Computed values

Sc2PtZn2 in Cmmm was studied in r2SCAN, where its cell volume per atom equals 17.1 Å³/atom.

tetragonal C16H4AgCl4N8 in I41/a was studied in r2SCAN+rVV10, where its cell volume per atom equals 13.6 Å³/atom.

La2Rh3AlSi4 in P-4m2 was studied in r2SCAN, where its imaginary dielectric function ε2 (interband only) at 0.5 eV equals 62, its imaginary dielectric function ε2 (interband only) at 0.75 eV equals 39, its imaginary dielectric function ε2 (interband only) at 1 eV equals 30, its imaginary dielectric function ε2 (interband only) at 1.25 eV equals 27, its imaginary dielectric function ε2 (interband only) at 1.5 eV equals 20 and its imaginary dielectric function ε2 (interband only) at 2 eV equals 11.

triclinic Sr3Ga4O9 in P-1 was studied in r2SCAN shifted to the HSE06 gap, where its refractive index at 589 nm at 37° to the c axis equals 1.75, its refractive index at 589 nm in a direction 51° from the b axis equals 1.76 and its refractive index at 589 nm for light polarized at 35° to a equals 1.77.

Within r2SCAN, Ti3PtAl2N in Fd-3m is found to have an electron occupation of the 3d subshell per titanium atom of 2.8, a titanium 3d band centre (filled states only, Fermi level at zero) of -2.01 eV, an electron occupation of the 5d subshell per platinum atom of 9.0, a platinum 5d band centre (filled states only, Fermi level at zero) of -4.61 eV, an electron occupation of the 3p subshell per aluminum atom of 2.5 and an aluminum 3p band centre (filled states only, Fermi level at zero) of -3.41 eV.

Within HSE06, monoclinic Rb3HoSb2Te6 in C2/m (remark: 4f levels left out) is found to have a calculated minimum direct band gap of 1.96 eV, a calculated SOC-corrected band gap of 1.71 eV and a calculated direct band gap with SOC of 1.84 eV.

cubic Y7Hf in Fm-3m was studied in r2SCAN, where its calculated electronic band gap equals 0.00 eV.

Within r2SCAN, orthorhombic Au8Al2Si in Immm is found to have a free-carrier plasma frequency of 6.18 eV, a Fermi velocity vF (rms) of 9.96 ×10⁵ m/s, a ρλ of 13.3 ×10⁻¹⁶ Ω m², a minimum plasma frequency of 5.31 eV, a largest intraband plasma frequency of 6.84 eV and a ρλ along the most favorable axis of 11.1 ×10⁻¹⁶ Ω m².

Within r2SCAN, hexagonal AcRh3Sn2 in P6/mmm is found to have a DOS at EF with SOC of 0.32 per eV per atom.

monoclinic Y4AuTe2Se in P2/m was studied in r2SCAN+rVV10, where its imaginary dielectric function ε2 (interband only) at 0.5 eV equals 34, its imaginary dielectric function ε2 (interband only) at 0.75 eV equals 28, its imaginary dielectric function ε2 (interband only) at 1 eV equals 19, its imaginary dielectric function ε2 (interband only) at 1.25 eV equals 12, its imaginary dielectric function ε2 (interband only) at 1.5 eV equals 9.7 and its imaginary dielectric function ε2 (interband only) at 2 eV equals 7.1.

orthorhombic PtInTe in Pca21 was studied in r2SCAN, where its imaginary dielectric function ε2 (interband only) at 3 eV equals 20 and its imaginary dielectric function ε2 (interband only) at 5 eV equals 7.7.

Within r2SCAN, LiGaGe in P63mc is found to have an absorption cross section per unit volume of a small sphere in water from 400 to 700 nm of 4.4 μm²/μm³ and an absorption cross section per unit volume of a small sphere in water from 700 to 1350 nm of 0.94 μm²/μm³.

ZrIrGa2 in Cmcm was studied in r2SCAN, where its elastic modulus c11 equals 257 GPa, its elastic modulus c12 equals 113 GPa, its elastic modulus c13 equals 152 GPa, its elastic modulus c22 equals 296 GPa, its elastic modulus c23 equals 98.2 GPa and its elastic modulus c33 equals 195 GPa.

rhombohedral NiHfF6 in R-3 was studied in r2SCAN+U, where its average atomic basin volume of nickel from Bader analysis equals 8.7 Å^3, its average atomic basin volume of hafnium from Bader analysis equals 9.8 Å^3 and its average atomic basin volume of fluorine from Bader analysis equals 15.4 Å^3.

Within r2SCAN+rVV10, monoclinic MoBi2S in C2/m is found to have a formation energy of -0.31 eV per atom.

Within r2SCAN, YScCu3 in Cmcm is found to have a free-carrier plasma frequency of 3.98 eV, a Fermi velocity vF (rms) of 3.97 ×10⁵ m/s, a ρλ of 13.3 ×10⁻¹⁶ Ω m², a minimum plasma frequency of 3.00 eV, a largest intraband plasma frequency of 4.94 eV and a ρλ along the most favorable axis of 8.81 ×10⁻¹⁶ Ω m².

Within r2SCAN, orthorhombic Y2Rh4IrB4 in Fmmm is found to have a bulk elastic modulus of 210 GPa.

trigonal CaRhIrO6 in P-31c was studied in r2SCAN, where its calculated minimum direct band gap equals 0.30 eV and its calculated SOC-corrected band gap equals 0.18 eV.

Within r2SCAN+U, Ca5Mn8O13 in R3m is found to have an n-type DOS effective mass of 0.37 mₑ, an effective conduction band density of states (300 K) of 5.6e+18 per cm³, an E(next same-spin CB) − E(lowest CB) of 0.50 eV, an E_CBM(opposite spin) − E_CBM of 0.07 eV, an effective mass of a hole (m*h) of 3.3 mₑ and a DOS effective mass m*_DOS (holes) of 2.1 mₑ.

Zr3Ir2Au3 in P-62m was studied in r2SCAN, where its ρλ product along the least favorable axis equals 18.2 ×10⁻¹⁶ Ω m².

tetragonal Ir2TaIn in P4/mmm was studied in r2SCAN, where its electron occupation of the 5d subshell per iridium atom equals 8.0, its iridium 5d band centre (filled states only, Fermi level at zero) equals -3.21 eV, its electron occupation of the 5d subshell per tantalum atom equals 3.8, its tantalum 5d band centre (filled states only, Fermi level at zero) equals -3.35 eV, its electron occupation of the 5s subshell per indium atom equals 1.0 and its indium 5s band centre (filled states only, Fermi level at zero) equals -7.20 eV.

monoclinic BaCu2(AsO4)2 in P21/c was studied in r2SCAN, where its bulk elastic modulus equals 59 GPa.

tetragonal Cu7Ag in P4/mmm was studied in r2SCAN, where its average Bader charge of Cu equals 0.01 e and its average Bader charge of Ag equals -0.09 e.

Within r2SCAN, Pt6Ag5 in C2/m is found to have a Pt 5d projected DOS at the Fermi level (states/eV per Pt atom) of 0.93 and an Ag 4d projected DOS at the Fermi level (states/eV per Ag atom) of 0.074.

Chevrel-phase LaMo6Se8 was studied in r2SCAN, where its free-carrier plasma frequency equals 0.94 eV, its Fermi velocity vF (rms) equals 1.16 ×10⁵ m/s, its ρλ equals 72.4 ×10⁻¹⁶ Ω m², its minimum plasma frequency equals 0.80 eV, its largest intraband plasma frequency equals 1.18 eV and its ρλ along the most favorable axis equals 49.6 ×10⁻¹⁶ Ω m².

Within r2SCAN, orthorhombic Tb2Ir3Ge5 in Ibam is found to have a minimum iridium–germanium bond distance d_min of 2.37 Å and a minimum terbium–germanium bond distance d_min of 2.96 Å.

Within r2SCAN, tetragonal LaTiAs in P4/nmm is found to have a spectral reflectance R(λ) at 450 nm of 34 %, a spectral reflectance R(λ) at 550 nm of 42 %, a spectral reflectance R(λ) at 633 nm of 45 % and a spectral reflectance R(λ) at 650 nm of 45 %.

orthorhombic ZrNi4 in Imma was studied in r2SCAN, where its cell volume per atom equals 12.4 Å³/atom.

Within r2SCAN, SrMgAu in P4/nmm is found to have a spectral reflectance R(λ) at 450 nm of 68 %, a spectral reflectance R(λ) at 550 nm of 67 %, a spectral reflectance R(λ) at 633 nm of 69 % and a spectral reflectance R(λ) at 650 nm of 68 %.

monoclinic K2BeO2 in P21/c was studied in HSE06, where its calculated minimum direct band gap equals 4.78 eV and its calculated SOC-corrected band gap equals 4.64 eV.

Within r2SCAN+rVV10, monoclinic KBaCuBr4 in P21/m is found to have a minimum copper–bromine bond distance d_min of 2.40 Å, a minimum barium–bromine bond distance d_min of 3.18 Å and a minimum potassium–bromine bond distance d_min of 3.29 Å.

hexagonal La3Ni2RhSn3 in P-62m was studied in r2SCAN, where its spectral reflectance R(λ) at 450 nm equals 54 %, its spectral reflectance R(λ) at 550 nm equals 51 %, its spectral reflectance R(λ) at 633 nm equals 54 % and its spectral reflectance R(λ) at 650 nm equals 54 %.